Simulation summary

crystal; space group; theory; result
Zr2Cu2Al; Cmmm; r2SCAN; "elastic stiffness C44 48.5 GPa; elastic stiffness C55 52.0 GPa; elastic stiffness C66 82.6 GPa"
Li2Ba2ThSe5; C2/m; r²SCAN+rVV10; "elastic stiffness C11 57.9 GPa; elastic stiffness C12 31.2 GPa; elastic stiffness C13 23.8 GPa; elastic stiffness C22 90.2 GPa; elastic stiffness C23 24.8 GPa; elastic stiffness C33 51.6 GPa"
YbCoIn5; P4/mmm; r2SCAN; "elastic stiffness C11 118 GPa; elastic stiffness C12 28.9 GPa; elastic stiffness C13 44.3 GPa; elastic stiffness C33 113 GPa; elastic stiffness C44 37.9 GPa; elastic stiffness C66 41.0 GPa"
Zr2Ru3Si4; C2/c; r2SCAN; elastic stiffness C46 -4.8 GPa
Hf3IrAl3Ge2; P-62m; r2SCAN; "elastic stiffness C11 184 GPa; elastic stiffness C12 109 GPa; elastic stiffness C13 110 GPa; elastic stiffness C33 247 GPa; elastic stiffness C44 83.2 GPa"
Na2Er2B2TeO10; P21/c; r2SCAN; elastic stiffness C46 3.1 GPa
delafossite LuAgO2; R-3m; r2SCAN; "elastic stiffness C11 191 GPa; elastic stiffness C12 62.6 GPa; elastic stiffness C13 83.8 GPa; elastic stiffness C33 296 GPa; elastic stiffness C44 10.0 GPa; elastic stiffness C14 -1.1 GPa"
Ba2CuPO; P21/m; r2SCAN; elastic stiffness C46 -0.3 GPa